First-principles data

Q: What does DFT-HSE06 give for CsIrO3 (cesium iridium oxide) in P63/mmc?
A: The calculated smallest valence-to-conduction band separation at the same k-point is 1.38 eV.